FeGaF₅ [#71] | r2SCAN+U (remark: has imaginary modes) | most negative phonon frequency: -62 cm⁻¹ | maximum phonon wavenumber: 712 cm⁻¹ | highest Γ-point LO phonon wavenumber: 712 cm⁻¹
Ca₆AlN₅ [#193] | DFT-r2SCAN (remark: has imaginary modes) | most negative phonon frequency: -15 cm⁻¹ | maximum phonon wavenumber: 829 cm⁻¹ | highest Γ-point LO phonon wavenumber: 829 cm⁻¹
tungsten trioxide [#185] | DFT-r2SCAN (remark: has imaginary modes) | most negative phonon frequency: -35 cm⁻¹ | maximum phonon wavenumber: 1056 cm⁻¹
Au₂TiAl [#225] | DFT-r2SCAN (remark: has imaginary modes) | most negative phonon frequency: -16 cm⁻¹ | maximum phonon wavenumber: 266 cm⁻¹
CuPtF₆ [#2] | DFT-r2SCAN (remark: has imaginary modes) | most negative phonon frequency: -36 cm⁻¹ | maximum phonon wavenumber: 630 cm⁻¹ | highest Γ-point LO phonon wavenumber: 629 cm⁻¹
Heusler ScPt₂Al | DFT-r2SCAN (remark: has imaginary modes) | most negative phonon frequency: -43 cm⁻¹ | maximum phonon wavenumber: 326 cm⁻¹
Tl₂TeCl₆ [#225] | r2SCAN+rVV10 (remark: has imaginary modes) | most negative phonon frequency: -34 cm⁻¹ | maximum phonon wavenumber: 305 cm⁻¹
AgAlSbS4 [Imma] | DFT-r2SCAN (remark: has imaginary modes) | most negative phonon frequency: -182 cm⁻¹ | maximum phonon wavenumber: 382 cm⁻¹